Simulation summary

According to r2SCAN, Ag2MgInS4 in I-4 has a closest Mg–S contact distance of 2.45 Å, a closest In–S contact distance of 2.47 Å and a closest Ag–S contact distance of 2.51 Å. According to r2SCAN+rVV10, Cs2Pt3Se6U in Fmmm has a closest Pt–Se contact distance of 2.46 Å, a closest U–Se contact distance of 2.84 Å and a closest Cs–Se contact distance of 3.46 Å. At the r2SCAN+rVV10 level, KLiS<sub>5</sub> in P-1 shows a minimum S–S interatomic distance of 1.98 Å, a closest Li–S contact distance of 2.48 Å and a closest K–S contact distance of 3.21 Å. According to r2SCAN+U, Li<sub>5</sub>Ti<sub>2</sub>V<sub>5</sub>O<sub>12</sub> in P1 has a closest Ti–O contact distance of 1.93 Å, a closest Li–O contact distance of 1.99 Å and a closest V–O contact distance of 2.02 Å. According to r2SCAN, Ba<sub>2</sub>PdPt<sub>3</sub>In<sub>4</sub> in P-4m2 has a closest Pd–In contact distance of 2.71 Å, a closest Pt–In contact distance of 2.71 Å and a closest Ba–Pd contact distance of 3.49 Å. At the r2SCAN level, Pd<sub>8</sub>ZnIn<sub>2</sub> in C2/m shows a closest Pd–Zn contact distance of 2.61 Å, a closest Pd–In contact distance of 2.68 Å and a minimum Pd–Pd interatomic distance of 2.70 Å. According to r2SCAN+rVV10, SbP<sub>2</sub> in C2/m has a minimum P–P interatomic distance of 2.20 Å and a closest Sb–P contact distance of 2.57 Å. According to r2SCAN+U, Mg30CoTiO32 in P4/mmm has a closest Ti–O contact distance of 1.97 Å, a closest Mg–O contact distance of 2.02 Å and a closest Co–O contact distance of 2.20 Å.